| formula | symmetry | case | method | lowest Γ-point phonon frequency excluding acoustic modes (imaginary reported as negative) [cm-1] |
|---|---|---|---|---|
| SnGeN2 | P63/mmc | - | HSE06 | -79.75 |
| M'-YTaO₄ | P2/c, no. 13 | +4.5% shear strain between [010] and [100] | HSE06 | 113.4 |